Calculations on TaV5C4 in P4/m with SevenNet-l3i5 (machine-learned potential) (remark: without LO-TO splitting) yield a top zone-centre optical mode of 612 cm-1.
With DFT (LDA), we obtain for Sc2MnNi3 in Cmmm (+1.6% uniaxial strain along [001], other dimensions held) a magnetic moment of 0.64 μB/atom.
With DFT (PBEsol), we obtain for CaSnTe2 in P4/mmm a Hill-averaged shear modulus GH of 24.44 GPa, an isotropic Young's modulus in the Voigt–Reuss–Hill (VRH) scheme of 61.79 GPa, a second-order elastic constant C11 of 79.58 GPa, a second-order elastic constant C12 of 44.73 GPa, a second-order elastic constant C13 of 9.75 GPa and a second-order elastic constant C33 of 105.6 GPa.
Calculations on tetragonal GePPt5 in P4/mmm with GAM yield an enthalpy of formation of -0.41 eV per atom.
With MACE-MPA-0 (machine-learned potential), we obtain for tetragonal NiRuSb2Ti2 in I-42d (remark: without LO-TO splitting) a top zone-centre optical mode of 274 cm-1.
With DFT (r2SCAN), we obtain for trigonal HfLaO6Sb in P312 (+1% (11-20) biaxial strain) a length of lattice vector a of 5.411 Å, a lattice constant c of 5.199 Å, a ρ_calc of 6.805 g/cm3, an average nearest-neighbor distance of 2.058 Å, a shortest Sb–neighbor distance in the first coordination shell of 1.991 Å and a longest Sb bond length in the first coordination shell of 1.999 Å.
With M05, we obtain for trigonal GaN2Y in P-3m1 an energy at which optical absorption first reaches 10 per micrometre of 2.960 eV, a reflectance R at λ = 589 nm of 24.12 %, a n(589 nm) of 2.930, an optical extinction coefficient at a wavelength of 589 nm of 0.000, a n(193 nm) of 2.708 and an optical extinction coefficient at a wavelength of 193 nm of 1.466.
With hybrid DFT (HSE06), we obtain for monoclinic zinc molybdate in P2/c an energy at which optical absorption first reaches 10 per micrometre of 4.407 eV, a reflectance R at λ = 589 nm of 15.64 %, a n(589 nm) of 2.308, an optical extinction coefficient at a wavelength of 589 nm of 0.000 and a n(193 nm) of 2.001.
With BEEF-vdW, we obtain for SnMoS2Se2 in Pm (at 2 GPa) a calculated electronic band gap of 0.00 eV.
Calculations on tetragonal ordered CdS0.4Se0.6 in I4/mmm with PET-MAD-S 1.6 (machine-learned potential) yield an enthalpy of formation of -0.69 eV per atom.
Calculations on tetragonal AgCo6Ni in P4/mmm (3 GPa) with DFT (r2SCAN) yield a mean density of states in a window of roughly ±0.2 eV centred on EF of 0.719 states/eV per atom, a spin polarization around the Fermi energy of -65.95 % and a maximum spin magnetic moment on a single atom of 2.021 Bohr magnetons.
Calculations on Bi2SbTe3 in P-3m1 (-3% uniaxial strain along [0001]) with rev-vdW-DF2 yield a strain energy of 3.377 meV/atom and a uniaxial stress (tension positive) of -0.966 GPa.
With HSEsol, we obtain for ScSbSe3 in Cc a calculated electronic band gap of 0.71 eV.
Calculations on triclinic C7H6FN3O4S2 in P1 with optPBE-vdW yield a calculated direct gap Eg,dir of 3.554 eV.
Calculations on tetragonal P4Pb2SiSn in I-4 with hybrid DFT (HSE06) yield an average electron effective mass of 0.29 mₑ.
In experiments on unstrained In2Ge2O7 (C2/m), the band gap is 4.43 eV. With hybrid DFT (HSE06), we obtain for pyrochlore indium germanate (ε_biax = +1.5% in the (111) plane, all other strains zero) a calculated direct gap Eg,dir of 2.892 eV, a strain energy of 6.604 meV/atom and a half-trace of the in-plane stress tensor (compression negative) of 6.993 GPa.
Calculations on rhombohedral Sr4Te3 in R-3m with r²SCAN+D3(BJ)-ATM yield an enthalpy of formation of -1.71 eV per atom.
Calculations on tetragonal Co2GaIr2Mn2Si in P-4m2 with HISS yield a mean density of states in a window of roughly ±0.2 eV centred on EF of 0.331 states/eV per atom, a spin polarization around the Fermi energy of -16.21 % and a maximum spin magnetic moment on a single atom of 4.043 Bohr magnetons.
With DFT (r2SCAN), we obtain for rhombohedral Mo5Ta3 in R32 a reflectance R at λ = 589 nm of 64.43 %, a n(193 nm) of 1.552 and an optical extinction coefficient at a wavelength of 193 nm of 3.052.
With DFT (r2SCAN), we obtain for monoclinic Ag2HgSe2SiTe2 in Cm (Cm ordering, 58% unlike pairs) an energy relative to the ordered Fmm2 structure of -1.162 meV/atom.
With PBEsol+DMFT, we obtain for In2Ti2O7 in C2/m a largest screened d-shell local moment in the paramagnetic phase of 0.010 Bohr magnetons and a largest instantaneous d-electron local moment of 1.195 Bohr magnetons.
With DFT (r2SCAN), we obtain for orthorhombic Br3I3K2S in Fmm2 an average electron effective mass of 0.27 mₑ.
Calculations on trigonal AlGa4InN6 in P3 ([0001] axis strained uniaxially by -1%) with DFT (PBEsol) yield a calculated electronic band gap of 1.79 eV.
With r²SCAN+D3(BJ), we obtain for triclinic C8H7BrO2 in P-1 (ε_biax = +2% in the (001) plane, all other strains zero) a strain energy of 0.572 meV/atom and a half-trace of the in-plane stress tensor (compression negative) of 0.373 GPa.